Simulation summary

| Crystal | Symmetry | Case | Theory | Remark | Result |
|---|---|---|---|---|---|
| intermetallic LaRu2Ga3 | No. 191 | neutral vacancy on the La sublattice, 36-atom supercell, elemental reference states | r2SCAN+SOC | - | formation energy 3.58 eV |
| iridium indium oxide (IrIn2O6) | No. 136 | (001) surface, 19.7 Å thick film | GGA-PBEsol | doubtful | γ_surf 1.62 J/m^2 |
| Ti3SnC | P4/mbm | - | PET-MAD-S 1.6 (machine-learned potential) | doubtful | E_f -0.73 eV/atom |
| BaCdAsF | No. 129 | (100) surface, 6.6 Å thick film | PET-MAD-S 1.6 (machine-learned potential) | - | γ_surf 0.71 J/m^2 |